crystal & space group & case & functional & remark & result \\
\hline
WSi2 & I4/mmm & Ir migration by the vacancy mechanism, starting from Ir on Si's site and a vacancy of Si, whose lowest pair has Ir moved to W's site & DFT-r2SCAN & - & net Bader charge of the Ir atom in the transition state -1.35 e; transition-state iridium magnetic moment 0 μB; V_rel (saddle point) 4.9 Å³; shortest Ir–Si separation in the transition-state geometry 2.38 Å; shortest Ir–W separation in the transition-state geometry 2.54 Å \\
Pd2Si & No. 189 & one extra Ir atom, Pd-site kick-out, with the displaced Pd kept in the cell & DFT-r2SCAN & - & QTAIM atomic charge q(Ir) -1.47 e; magnetic moment on the Ir atom 0 μB; defect relaxation volume 18.3 Å³; d_min(Ir-Si) 2.32 Å; d_min(Ir-Pd) 2.75 Å \\
an extra Ir atom in porous organosilicate glass (SiCOH) with two methyl groups to three Si & - & charge 0, mean over cells' lowest sites & DFT-r2SCAN & the glass is a bond-switching model & electrons lost by Ir according to Bader charge analysis -0.26 e; total spin magnetic moment 1 μB \\
extra Ir atom in organosilicate glass (SiCOH) with one methyl group to each Si & - & net charge +1, mean of per-cell minimum-energy sites & DFT-r2SCAN & the glass is a bond-switching model & electrons lost by Ir according to Bader charge analysis 0.05 e; total spin magnetic moment 0.0 μB \\